Computed values

Formula & System & Functional & Remark & Energy of molecular adsorption, with negative values meaning bound [eV] \\
\hline
amorphous SiO2 with 4.1 OH per 100 Å² of surface & HfI4 adsorbed on a full inhibitor layer of trimethoxy(propyl)silane (bound by Si(nPr)(OMe)3 + H* → SiC5H13O2* + CH4O; 2.8 per nm²), supercell area of 1.45 nm² & r2SCAN+rVV10 & not checked against measurements; one patch of a glass that a learned potential made; the slab has a lower form & -0.51 \\